Simulation summary

| Formula | Symmetry | Method | Remark | Result |
|---|---|---|---|---|
| Al4NPAs2 | P-42m | GFN1-xTB (tight binding) | - | isotropic shear modulus μ (Hill approximation) 29.07 GPa; VRH-averaged elastic modulus E 76.92 GPa; c11 103.1 GPa; c12 59.02 GPa; c13 56.80 GPa; c33 100.7 GPa |
| Mg2CdZnS4 | P-4m2 | r²SCAN | doubtful | mh* (harmonic average over directions) 0.592 m0 |
| Pd4S | P-421c | HSE06 | - | minimum optical phonon frequency ω_min at the Γ point (imaginary modes negative) 36.53 1/cm |
| Ba5Ga | P4/mmm | HSE06 | - | density of states N(E) averaged over approximately EF ± 0.4 eV 1.173 states/eV per atom |